DFT results

r2SCAN gives trigonal Ga2MnTi3C2 (P3m1) a nearest neighbours (Mn–C) of 2.00 Å, a nearest neighbours (Ti–C) of 2.10 Å, a nearest neighbours (Mn–Ga) of 2.70 Å and a nearest neighbours (Ti–Ga) of 2.79 Å.